First-principles data

r2SCAN+SOC predicts that the (101) surface of Sc5PtAu4 in P4/mmm (9.9 Å film) has a density of states N(E) averaged over approximately E_F ± 0.2 eV of 0.657 states/eV per atom. DFT (LDA) gives the AlNaSi(100) surface in P4/nmm (slab thickness = 10.3 Å) a density of states N(E) averaged over approximately E_F ± 0.2 eV of 0.179 states/eV per atom. DFT-HSE06 predicts that the ZnRh₅Fe₄(110) surface in P4/mmm (slab thickness = 6.3 Å) has a density of states N(E) averaged over approximately E_F ± 0.2 eV of 0.304 states/eV per atom, a spin polarization near E_F of -44.94 % and a max. atomic spin moment m_s of 3.696 Bohr magnetons. SCAN+rVV10 predicts that the Zn₈Hf(110) surface in I4/mmm (slab thickness = 11.7 Å) has a density of states N(E) averaged over approximately E_F ± 0.2 eV of 0.368 states/eV per atom. vdW-DF-C09 predicts that a (110) film of La3PdZn (about 10 Å thick (on the ordered crystal's own axes), with Y for the outermost La) has a density of states N(E) averaged over approximately E_F ± 0.2 eV of 0.934 states/eV per atom. DFT-HSE06 gives CoAg3Cu2 in P3m1 a density of states N(E) averaged over approximately E_F ± 0.2 eV of 0.259 states/eV per atom, a spin polarization near E_F of -12.16 % and a max. atomic spin moment m_s of 1.956 Bohr magnetons. optB86b-vdW gives a sheet of WSnS4 in Pmmn (4 layers) a density of states N(E) averaged over approximately E_F ± 0.2 eV of 0.327 states/eV per atom. r2SCAN+D3(BJ) predicts that a sheet of Zr2SSeTe2 in Pm (4 layers) has a density of states N(E) averaged over approximately E_F ± 0.2 eV of 0.113 states/eV per atom. r2SCAN+SOC predicts that the TaLaGe(100) surface in P4/nmm (slab thickness = 4.0 Å) has a density of states N(E) averaged over approximately E_F ± 0.2 eV of 0.927 states/eV per atom. r2SCAN+SOC predicts that a sheet of Zr3TaTe8 in R-3m (2 layers) (remark: doubtful) has a density of states N(E) averaged over approximately E_F ± 0.2 eV of 0.380 states/eV per atom. r2SCAN+rVV10 predicts that the (10-11) surface of V6WO12 in R-3 (11.2 Å film) has a density of states N(E) averaged over approximately E_F ± 0.2 eV of 0.226 states/eV per atom, a spin polarization near E_F of 100 % and a max. atomic spin moment m_s of 1.698 Bohr magnetons. DFT-HSE06 gives ZnNi₂Y in Pmma a density of states N(E) averaged over approximately E_F ± 0.2 eV of 0.512 states/eV per atom. DFT-HSE06 predicts that the Sr₄Sb₂N(100) surface in I4/mmm (slab thickness = 7.5 Å) has a density of states N(E) averaged over approximately E_F ± 0.2 eV of 0.575 states/eV per atom. r2SCAN+SOC predicts that the PtMo₂Ti₃(010) surface in Cmmm (slab thickness = 6.6 Å) has a density of states N(E) averaged over approximately E_F ± 0.2 eV of 1.106 states/eV per atom. BLYP predicts that the NbTiHfN₃(112̄0) surface in P3m1 (slab thickness = 7.7 Å) has a density of states N(E) averaged over approximately E_F ± 0.2 eV of 0.502 states/eV per atom. DFT-PBEsol predicts that the In₂Ag₃Ca₂(100) surface in C2/m (slab thickness = 15.3 Å) has a density of states N(E) averaged over approximately E_F ± 0.2 eV of 0.576 states/eV per atom. DFT (LDA) predicts that a freestanding sheet of NiMnS₄ in C2/m (2L) has a density of states N(E) averaged over approximately E_F ± 0.2 eV of 0.472 states/eV per atom and a max. atomic spin moment m_s of 2.552 Bohr magnetons. DFT-HSE06 predicts that the ZnIr₃Fe₂(101) surface in P4/mmm (slab thickness = 10.4 Å) has a density of states N(E) averaged over approximately E_F ± 0.2 eV of 0.455 states/eV per atom, a spin polarization near E_F of -14.34 % and a max. atomic spin moment m_s of 3.478 Bohr magnetons. WC predicts that the ZnCu₂Sc₂(100) surface in P4/mbm (slab thickness = 10.5 Å) has a density of states N(E) averaged over approximately E_F ± 0.2 eV of 0.840 states/eV per atom. DFT-PBEsol predicts that Co₂Ir in C2/m has a density of states N(E) averaged over approximately E_F ± 0.2 eV of 1.333 states/eV per atom, a spin polarization near E_F of 7.80 % and a max. atomic spin moment m_s of 1.535 Bohr magnetons. DFT-r2SCAN predicts that Sn₃Ge₄C in P3m1 has a density of states N(E) averaged over approximately E_F ± 0.2 eV of 0.116 states/eV per atom. HSEsol predicts that the orthorhombic nickel monosilicide(001) surface in Pnma (slab thickness = 8.3 Å) has a density of states N(E) averaged over approximately E_F ± 0.2 eV of 0.302 states/eV per atom. DFT-HSE06 predicts that the Al₄AuPtBa₂(010) surface in Amm2 (slab thickness = 4.3 Å) has a density of states N(E) averaged over approximately E_F ± 0.2 eV of 0.433 states/eV per atom. DFT (LDA) predicts that the Ir₂RhTe₆(100) surface in C2/m (slab thickness = 10.0 Å) has a density of states N(E) averaged over approximately E_F ± 0.2 eV of 0.492 states/eV per atom. v2-sregTM predicts that GaMg₃ in Pm3̄m has a density of states N(E) averaged over approximately E_F ± 0.2 eV of 0.389 states/eV per atom and a Fermi-surface average of v_F of 10.07 10⁵ m/s. DFT-PBEsol gives Sn₄CuNiCa₂ in Amm2 a density of states N(E) averaged over approximately E_F ± 0.2 eV of 0.376 states/eV per atom. BEEF-vdW gives La3Pt2NiSn3 in P-62m a density of states N(E) averaged over approximately E_F ± 0.2 eV of 0.388 states/eV per atom. DFT-r2SCAN predicts that the AlCuPtZr(110) surface in F4̄3m (slab thickness = 6.7 Å) has a density of states N(E) averaged over approximately E_F ± 0.2 eV of 0.648 states/eV per atom. DFT-r2SCAN predicts that the Ag₄Au(110) surface in I4/mmm (slab thickness = 6.1 Å) (remark: doubtful) has a density of states N(E) averaged over approximately E_F ± 0.2 eV of 0.316 states/eV per atom. DFT-HSE06 predicts that NiAgF2 in R-3m (remark: doubtful) has a density of states N(E) averaged over approximately E_F ± 0.2 eV of 0.061 states/eV per atom and a spin polarization near E_F of -1.47 %. DFT-HSE06 gives the AlPdSrBa(112̄0) surface in R3m (slab thickness = 6.6 Å) a density of states N(E) averaged over approximately E_F ± 0.2 eV of 0.737 states/eV per atom. DFT-HSE06 predicts that the GaAgScLa(110) surface in F4̄3m (slab thickness = 10.1 Å) has a density of states N(E) averaged over approximately E_F ± 0.2 eV of 0.586 states/eV per atom.